Computed values

formula & space group & functional & mean Bader charge (La) [e] & mean Bader charge (Gd) [e] & mean Bader charge (O) [e] \\
\hline
LaGdO3 & Pnma & r²SCAN & 2.10 & 2.11 & -1.40 \\